[DFT (r2SCAN)] cubic LiRhAl2 (Fm-3m, #225): optical dielectric constant (real part, 633 nm) = -6.7, ε_2 at 633 nm = 3.2
[DFT (r2SCAN)] monoclinic La3Ir2In3 (C2/m, #12): optical dielectric constant (real part, 633 nm) = -0.70, ε_2 at 633 nm = 19
[DFT (r2SCAN)] orthorhombic Sr6Au5P (Immm, #71): optical dielectric constant (real part, 633 nm) = -3.0, ε_2 at 633 nm = 10
[DFT (r2SCAN)] hexagonal YIrIn (P-62m, #189): optical dielectric constant (real part, 633 nm) = -0.83, ε_2 at 633 nm = 13
[DFT (r2SCAN)] La4YCu5 (P4/mmm): optical dielectric constant (real part, 633 nm) = -1.8, ε_2 at 633 nm = 13
[DFT (r2SCAN)] cubic PtCu7 (Fm-3m, #225): optical dielectric constant (real part, 633 nm) = -15, ε_2 at 633 nm = 17
[r2SCAN+rVV10] orthorhombic Sc3Te4 (Pbam, #55): optical dielectric constant (real part, 633 nm) = 11, ε_2 at 633 nm = 7.2
[r2SCAN+rVV10] Rb3Tl3As2 (Cmcm): optical dielectric constant (real part, 633 nm) = 7.8, ε_2 at 633 nm = 9.4
[DFT (r2SCAN)] Sr2RhSn8 (P4/mmm): optical dielectric constant (real part, 633 nm) = -19, ε_2 at 633 nm = 26
[DFT (r2SCAN)] orthorhombic Nb4AuC2 (Cmcm, #63): optical dielectric constant (real part, 633 nm) = 0.97, ε_2 at 633 nm = 24
[DFT (r2SCAN)] orthorhombic NiIr3 (Cmmm, #65): optical dielectric constant (real part, 633 nm) = -23, ε_2 at 633 nm = 32
[DFT (r2SCAN)] orthorhombic Ba2PdGe (Amm2, #38): optical dielectric constant (real part, 633 nm) = 6.7, ε_2 at 633 nm = 11
[DFT (r2SCAN)] Pd4AlSi (Pnma): optical dielectric constant (real part, 633 nm) = -0.43, ε_2 at 633 nm = 19
[DFT (r2SCAN)] hexagonal Y5Ge3O (P6_3/mcm, #193): optical dielectric constant (real part, 633 nm) = 8.2, ε_2 at 633 nm = 11
[DFT (r2SCAN)] rhombohedral CrPt2Sn4 (R-3m, #166): optical dielectric constant (real part, 633 nm) = 2.0, ε_2 at 633 nm = 19
[DFT (r2SCAN)] orthorhombic ScRu2Al10 (Cmcm, #63): optical dielectric constant (real part, 633 nm) = 4.7, ε_2 at 633 nm = 30